First-principles data

Compound	Symmetry	Method	Result
BeCd₃Te₄	P4̄3m, #215	r2SCAN+rVV10	ρ_calc 5.71 g/cm3; signed distance to the hull of all other phases (positive above) 30 meV/atom; E_coh 2.71 eV/atom
As₃Ge₂Hg₂P(001) surface	C2, #5	r2SCAN+rVV10	surface energy γ 0.59 J/m2